First-principles data

| Crystal | Space group | System | Method | Remark | Result | observed |
|---|---|---|---|---|---|---|
| WMoSi₂ | P4mm | (110) face, slab thickness = 6.7 Å | HSEsol | doubtful | D(E) averaged from about 0.2 eV below to about 0.2 eV above E_F 0.423 states/eV per atom | - |
| TiMoSi | Pnma | (001) face, slab thickness = 16.1 Å | r2SCAN | - | surface energy 2.55 J/m² | - |
| zinc aluminate spinel | - | - | r2SCAN | - | a-axis lattice constant 8.081 Å | a = 8.086 Å (spinel, X-ray diffraction) |
| NbCu₂ | P6/mmm | molybdenum dopant on a niobium site, 1 of 12 replaced | rMS-RPBEl | - | D(E) averaged from about 0.4 eV below to about 0.4 eV above E_F 0.373 states/eV per atom | - |
| Co₆PdNi | P3m1 | - | PBEsol | - | formation enthalpy 0.06 eV per atom | - |
| YbCoO₃ | Pnma | (100) face, slab thickness = 10.8 Å | PBEsol | - | surface energy 1.74 J/m² | - |
| SnPt₄Se₁₀ | P-3m1 | sulfur dopant on a selenium site (site 5 of 5), x_S = 2.5% | HSE06+D3(BJ) | doubtful: differences from other cells or methods may come from unequal k-meshes, smearings or other settings | D(E) averaged from about 0.4 eV below to about 0.4 eV above E_F 0.125 states/eV per atom | - |
| K₂Li₂ThS₄ | C2/m | - | PET-MAD-S 1.6 (machine-learned potential) | - | B_0 34 GPa | - |
| Pt9Sn2Bi | P4/mmm | - | r2SCAN | - | a-axis lattice constant 4.070 Å; cell length c 12.14 Å | - |
| SnH2F2 | P21 | In substituting for Sn, 1 in 6 | PBEsol | doubtful: it includes the strain energy of another functional's geometry | substitution energy 1.30 eV | - |
| Hf₂Co₃Al | P6₃/mmc | (10-10) face, slab thickness = 4.3 Å | PBEsol | - | mean NN distance 2.426 Å; separation of the film's two opposite outermost atomic planes 3.063 Å; smallest interatomic separation 2.250 Å | - |
| GaAl₃N₄ | P-4m2 | neutral aluminum vacancy (site 1 of 2), 32 atoms per supercell, pure elements as reference | r2SCAN | - | E_form 9.62 eV | - |
| WMo3S2Se6 | Pm | Ta substituting for Mo (site 2 of 3), 1 in 6 | optB86b-vdW | doubtful | net spin magnetic moment per cell 0.031 μ_B; maximum atom-resolved spin moment 0.006 μ_B | - |
| Ta₃ReSe₈ | Imm2 | neutral rhenium on the tantalum site (site 2 of 2), 24 atoms per supercell, pure elements as reference | rev-vdW-DF2 | doubtful: it includes the strain energy of another functional's geometry | E_form 0.95 eV | - |
| Al5BN3As3 | P3m1 | neutral N vacancy (site 1 of 3), 48-atom cell | r2SCAN | - | D(E) averaged from about 0.4 eV below to about 0.4 eV above E_F 0.120 states/eV per atom | - |
| ZrSiO4 | I41/amd | Lu substituting for Zr, 1 in 8 | PBEsol | doubtful | net spin magnetic moment per cell 0.325 μ_B; maximum atom-resolved spin moment 0.013 μ_B | - |
| TiTaRu6 | P4/mmm | neutral Ta vacancy, 32-atom cell, from the pure elements | r2SCAN+SOC | - | E_form 3.70 eV | - |
| TiNbNi | Ima2 | (010) face, slab thickness = 9.1 Å | HSE06 | - | calculated electronic band gap 0.00 eV | - |
| Ti4BN2 | Cmcm | - | r2SCAN | - | a-axis lattice constant 3.046 Å; b 9.878 Å; cell length c 10.22 Å | - |
| Y2Cr2C3 | C2/m | B substituting for C (3-fold site), 1 in 12 | LDA | doubtful: it includes the strain energy of another functional's geometry | substitution energy 0.36 eV | - |
| K₂Po (potassium polonide) | Fm-3m | (111) face, slab thickness = 9.6 Å | PBEsol | - | valence band maximum below the vacuum level 3.55 eV | - |
| Cs₂BaI₄ | C2/m | (010) face, slab thickness = 10.1 Å | HSE12 | - | electron affinity 1.77 eV | - |
| Ca₆Pd₂Ge | P-62m | (10-10) face, slab thickness = 6.7 Å | r2SCAN | - | calculated electronic band gap 0.00 eV | - |
| RbCuMnTe₂ | F222 | - | HSE06 | - | magnetic moment 1.00 μB/atom | - |